Computed values

[transition-state theory on rev-vdW-DF2//r2SCAN+rVV10] amorphous Si3N4 surface with 4.3 NH2 nm⁻² and 4.3 NH nm⁻², reaction N-[C3H7Cl2Si]* + HfCp(NMe2)3 → N-Hf(C5H5)(NMe2)2* + [C3H7Cl2Si]NMe2 (HfCp(NMe2)3 = (cyclopentadienyl)tris(dimethylamido)hafnium) at a full inhibitor layer of trichloro(propyl)silane (bound by Si(nPr)Cl3 + H* → SiC3H7Cl2* + HCl; 2.6 per nm²), less one molecule per cell,, 1.16 nm² slab cell, gas phase at 10 Pa (remark: not checked against measurements; from a constrained structure, not a true saddle; its edge-sharing tetrahedra may be unusually reactive; one patch of a glass that a learned potential made; the final products' energy is unknown; the slab has a lower form; with estimated vibrations): lg(r_net / s⁻¹) per site, competing pathways excluded, T = 150 °C = -46.3, lg(r_net / s⁻¹) per site, competing pathways excluded, T = 250 °C = -38.8, lg(r_net / s⁻¹) per site, competing pathways excluded, T = 350 °C = -33.6
[transition-state theory on rev-vdW-DF2//r2SCAN+rVV10] amorphous SiO2 with 4.1×10¹⁴ OH/cm², reaction O-H* + TaCl5 → O-TaCl4* + HCl at a full inhibitor layer of (dimethylamino)trimethylsilane (bound by SiMe3(NMe2) + H* → SiC3H9* + C2H7N; 2.8 per nm²), 1.45 nm² slab cell, gas phase at 10 Pa (remark: not checked against measurements; one patch of a glass that a learned potential made; the slab has a lower form; with estimated vibrations): lg(r_net / s⁻¹) per site, competing pathways excluded, T = 250 °C = -16.3, lg(r_net / s⁻¹) per site, competing pathways excluded, T = 400 °C = -12.4, lg(r_net / s⁻¹) per site, competing pathways excluded, T = 550 °C = -9.8
[transition-state theory on r2SCAN+rVV10] amorphous Al2O3 with 7.2 OH per nm², reaction [C2H5O]* + MoO2Cl2 → Cl* + [C2H5O]MoO2Cl at a full inhibitor layer of ethanol (bound by EtOH + OH* → C2H5O* + H2O; 5.4 per nm²), 1.11 nm² cell, gas at 10 Pa (remark: not checked against measurements; an unconfirmed saddle; one patch of a glass that a learned potential made; the separated products may be too high; the slab has a lower form; with estimated vibrations): lg(r_net / s⁻¹) per site, competing pathways excluded, T = 250 °C = 3.4, lg(r_net / s⁻¹) per site, competing pathways excluded, T = 400 °C = 2.4, lg(r_net / s⁻¹) per site, competing pathways excluded, T = 550 °C = 1.8
[transition-state theory on HSE06-D3(BJ)//r2SCAN+rVV10] amorphous HfO2 with 6.7×10¹⁴ OH/cm², reaction O-[C4H12NSi]* + HfCp(OMe)3 → O-Hf(C5H5)(OMe)2* + [C4H12NSi]OMe (HfCp(OMe)3 = (cyclopentadienyl)trimethoxohafnium) at a full inhibitor layer of bis(dimethylamino)dimethylsilane (bound by SiMe2(NMe2)2 + H* → SiC4H12N* + C2H7N; 1.7 per nm²), less one molecule per cell,, 1.19 nm² slab cell, gas phase at 10 Pa (remark: not checked against measurements; one patch of a glass that a learned potential made; with estimated vibrations): lg(r_net / s⁻¹) per site, competing pathways excluded, T = 150 °C = -11.8, lg(r_net / s⁻¹) per site, competing pathways excluded, T = 250 °C = -8.2, lg(r_net / s⁻¹) per site, competing pathways excluded, T = 350 °C = -8.0
[transition-state theory on rev-vdW-DF2//r2SCAN+rVV10] bare tungsten(110), reaction Hf(NMe2)4 → C8H23HfN4* + H* (by C-H scission; Hf(NMe2)4 = tetrakis(dimethylamido)hafnium) at a full inhibitor layer of 1,3-diisopropylimidazol-2-ylidene (bound by IiPr → C9H15N2* + ½ H2; 1.3 per nm²), 1.48 nm² slab cell, gas phase at 10 Pa (remark: not checked against measurements; assumes that the H is carried off; with estimated vibrations): lg(r_net / s⁻¹) per site, competing pathways excluded, T = 150 °C = -2.3, lg(r_net / s⁻¹) per site, competing pathways excluded, T = 250 °C = -3.2, lg(r_net / s⁻¹) per site, competing pathways excluded, T = 350 °C = -3.7
[transition-state theory on rev-vdW-DF2//r2SCAN+rVV10] bare Ru(0001), reaction Ru(C6H6)(chd) → C12H13Ru* + H* (by C-H scission; Ru(C6H6)(chd) = (benzene)(1,3-cyclohexadiene)ruthenium) at a full inhibitor layer of (dimethylamino)trimethylsilane (bound by SiMe3(NMe2) → SiC5H14N* + ½ H2; 1.9 per nm²), less one molecule per cell,, 1.57 nm² cell, gas at 10 Pa (remark: not checked against measurements; a higher saddle may lie on the way; assumes that the H is carried off; with estimated vibrations): lg(r_net / s⁻¹) per site, competing pathways excluded, T = 150 °C = 4.2, lg(r_net / s⁻¹) per site, competing pathways excluded, T = 250 °C = 4.2, lg(r_net / s⁻¹) per site, competing pathways excluded, T = 350 °C = 4.1
[transition-state theory on optB88-vdW//r2SCAN+rVV10] bare copper(111), reaction C2H3O2* + H2 → AcOH + H* at a full inhibitor layer of acetic acid (bound by AcOH → C2H3O2* + ½ H2; 6.7 per nm²), 1.48 nm² slab cell, gas phase at 10 Pa (remark: r2SCAN+rVV10 missed its lab check on layers' densities and losses; a higher saddle may lie on the way; other bonds change too): lg(r_net / s⁻¹) per site, competing pathways excluded, T = 150 °C = -7.1, lg(r_net / s⁻¹) per site, competing pathways excluded, T = 250 °C = -5.2, lg(r_net / s⁻¹) per site, competing pathways excluded, T = 350 °C = -4.0, lg(r_net / s⁻¹) per site, competing pathways excluded, T = 450 °C = -3.1
[transition-state theory on optB88-vdW//r2SCAN+rVV10] bare molybdenum(110), reaction Mo(CO)6 → Mo(CO)5* + CO* at a full inhibitor layer of 1,3-dimethylimidazol-2-ylidene (bound by IMe → C5H7N2* + ½ H2; 2.6 per nm²), 1.54 nm² slab cell, gas phase at 10 Pa (remark: not checked against measurements; an unconfirmed saddle; the inhibitors move aside, over an unknown barrier; with estimated vibrations): lg(r_net / s⁻¹) per site, competing pathways excluded, T = 150 °C = -13.4, lg(r_net / s⁻¹) per site, competing pathways excluded, T = 250 °C = -11.5, lg(r_net / s⁻¹) per site, competing pathways excluded, T = 350 °C = -10.2
[transition-state theory on ωB97M-V//r2SCAN+rVV10] amorphous TiO2 with 4.1×10¹⁴ OH/cm², reaction HfI4 → HfI3* + I*, 1.46 nm² slab cell, gas phase at 10 Pa (remark: r2SCAN+rVV10 missed its lab check on sticking probabilities; one patch of a glass that a learned potential made; other bonds change too; the product can fall back, so it assumes a further step that takes 1 s; with estimated vibrations): lg(r_net / s⁻¹) per site, competing pathways excluded, T = 150 °C = -8.7, lg(r_net / s⁻¹) per site, competing pathways excluded, T = 250 °C = -7.1, lg(r_net / s⁻¹) per site, competing pathways excluded, T = 350 °C = -6.1, lg(r_net / s⁻¹) per site, competing pathways excluded, T = 450 °C = -5.4
[transition-state theory on HSE06-D3(BJ)//r2SCAN+rVV10] AlN(0001) with three NH2 and one NH3 per four surface Al atoms, reaction N-H* + Mo(C6H6)2 → N-Mo(C6H6)(C6H6·H)*, 1.00 nm² slab cell, gas phase at 10 Pa (remark: r2SCAN+rVV10 missed its lab check on sticking probabilities; a lower path may exist; a structure isn't fully relaxed; an upper limit; other bonds change too; the polar slab has an unscreened field; the product can fall back, so it assumes a further step that takes 1 s; with estimated vibrations): lg(r_net / s⁻¹) per site, competing pathways excluded, T = 150 °C = -37.8, lg(r_net / s⁻¹) per site, competing pathways excluded, T = 250 °C = -31.5, lg(r_net / s⁻¹) per site, competing pathways excluded, T = 350 °C = -28.5, lg(r_net / s⁻¹) per site, competing pathways excluded, T = 450 °C = -26.4
[transition-state theory on optB88-vdW//r2SCAN+rVV10] pristine TiN(100), reaction Mo(cht)(CO)3 → C10H7MoO3* + H* (by C-H scission, on the surface's metal atoms; Mo(cht)(CO)3 = tricarbonyl(cycloheptatriene)molybdenum) at a full inhibitor layer of butanal (bound by butanal → C4H7O* + ½ H2; 5.6 per nm²), 1.78 nm² slab cell, gas phase at 10 Pa (remark: not checked against measurements; a higher saddle may lie on the way; a product has no bond to the surface, and might desorb; its electronic state is in doubt; with estimated vibrations): lg(r_net / s⁻¹) per site, competing pathways excluded, T = 150 °C = -39.7, lg(r_net / s⁻¹) per site, competing pathways excluded, T = 250 °C = -32.8, lg(r_net / s⁻¹) per site, competing pathways excluded, T = 350 °C = -28.0